| Crystal | Symmetry | Functional | Remark | Highest optical phonon frequency at Γ [cm-1] |
|---|---|---|---|---|
| Ti(PO4)F | C2/c | DFT-r2SCAN | without LO-TO splitting | 1148 |